First-principles data

MACE-MPA-0 (machine-learned potential) gives a 2D form of NiTa$_{2}$Se$_{5}$ (in-plane strain: +3%, biaxial) an energy relative to the unstrained cell of 15.00 meV/atom and a mean in-plane stress, positive in tension of 2.256 N/m.
HSE06@PBE predicts that zinc-blende AlP (F-43m) has a computed smallest direct gap of 3.972 eV. When it is measured, the smallest direct gap is 3.62 eV.
r2SCAN+rVV10 gives SnMoSe4 (P2/m) a density of 6.177 g/cm³, a mean distance to the nearest neighbour of 2.572 Å, a lattice constant a of 5.850 Å, a lattice constant b of 3.594 Å, a lattice constant c of 6.789 Å and a β of the conventional cell of 92.09 °.
r2SCAN+D3(BJ) predicts that 4H-SnS$_{2}$ (P6$_{3}$mc, #186) (remark: doubtful: it includes the strain energy of another functional's geometry) has an energy relative to the Fd-3m structure of 0.11 meV/atom.
GW (G0W0@PBEsol) predicts that SnSi$_{5}$C$_{6}$ (P3m1, #156) has a computed band gap of 1.62 eV.
PET-OMat-S (machine-learned potential) gives a 2D form of Fe$_{2}$PCl (uniaxially strained by +1% along a shortest lattice vector) an energy relative to the unstrained cell of 0.122 meV/atom and a uniaxial stress, positive in tension of 0.148 N/m.
DFT (PBE) gives In$_{2}$Cd$_{3}$ (P$\bar{3}$m1, #164) (same cell size and shape as Au$_{3}$In$_{2}$) a computed band gap of 0.00 eV.
DFT (LDA) predicts that ordered Ta$_{0.5}$Nb$_{0.5}$Al$_{3}$ (C2/m, #12) has a density of 5.922 g/cm³, a mean distance to the nearest neighbour of 2.683 Å, a lattice constant a of 9.290 Å, a lattice constant b of 3.796 Å, a lattice constant c of 7.593 Å and a β of the conventional cell of 114.1 °.
DFT (PBEsol) gives Ni$_{2}$CaP$_{2}$ (I4/mmm, #139) (same cell size and shape as LaNi$_{2}$P$_{2}$) (remark: without LO-TO splitting) a top optical phonon of 305 cm⁻¹.
PET-OMAD-S (machine-learned potential) gives TaNbN2 (P-3m1) (-2.4% biaxial strain in the (0001) plane) an energy relative to the unstrained cell of 24.66 meV/atom and a mean in-plane stress, positive in tension of -16.71 GPa.
DFT (PBE) predicts that Cu2Cd5 (P63/mmc) (-0.75% uniaxial strain along [0001]) has a lattice constant a of 8.382 Å, a lattice constant c of 8.755 Å, a density of 8.593 g/cm³, a mean distance to the nearest neighbour of 2.692 Å, a shortest distance from Cu to its first shell of neighbours of 2.628 Å and a longest distance from Cu to its first shell of neighbours of 3.145 Å.
PET-OMAD-S (machine-learned potential) predicts that PdCu5 (C2/m) (+0.8% biaxial strain in the (010) plane) has an energy relative to the unstrained cell of 1.151 meV/atom and a mean in-plane stress, positive in tension of 1.919 GPa.
DFT (r2SCAN) gives Ga$_{2}$InSb$_{2}$As (P3m1, #156) (P = 6 GPa) a mean electron mass of 0.06 electron masses.
PET-MAD-S 1.6 (machine-learned potential) gives Ba4P2FCl (C2/m) (+0.5% biaxial strain in the (010) plane) an energy relative to the unstrained cell of 0.282 meV/atom and a mean in-plane stress, positive in tension of 0.268 GPa.
DFT (PBEsol) predicts that Al$_{2}$NiRu (P4/mmm, #123) has a density of states within about 0.2 eV of the Fermi level of 0.243 states/eV per atom and a mean Fermi velocity of 6.026 10⁵ m/s.
SevenNet-l3i5 (machine-learned potential) predicts that high quartz (SiO$_{2}$) has an energy relative to the C2/c structure of 8.40 meV/atom.
PET-OMAD-S (machine-learned potential) predicts that YGa2AlN4 (Pm) (-1.6% biaxial strain in the (001) plane) has an energy relative to the unstrained cell of 5.619 meV/atom and a mean in-plane stress, positive in tension of -4.213 GPa.
DFT (PBEsol) gives MgZnSe2 (R3m) a lowest optical phonon at the zone centre (negative if imaginary) of 50.76 cm⁻¹.
MACE-MPA-0 (machine-learned potential) gives Tl3Cl2Br (P-6m2) a shear modulus (Hill average) of 4.90 GPa, a Young's modulus (Hill average) of 13.52 GPa, an elastic constant C11 of 22.05 GPa, an elastic constant C12 of 16.79 GPa, an elastic constant C13 of 15.01 GPa and an elastic constant C33 of 34.24 GPa.
SCAN predicts that WVS2Se2 (P3m1) (-2% equibiaxial strain in (0001)) has a density of states within about 0.2 eV of the Fermi level of 0.102 states/eV per atom, a spin polarisation near the Fermi level of -49.87 % and a largest spin moment on one atom of 0.963 μB.
HSEsol predicts that Sn2Ge2SeSTe2 (Pm) (-1.5% biaxial strain in the (001) plane) has a computed band gap of 0.53 eV.
DFT (PBEsol) gives hexagonal Ni2In (P63/mmc) (at 16 GPa) (remark: doubtful: the average over energy may be far from the value at the Fermi level itself, and can even change the other way) a density of states within about 0.2 eV of the Fermi level of 0.593 states/eV per atom.
LAK predicts that CuSbF2Cl2 (P4mm) has a computed band gap of 0.00 eV.
DFT (PBE) predicts that HfZr4Se10 (R-3m) has an energy of formation of -1.01 eV per atom.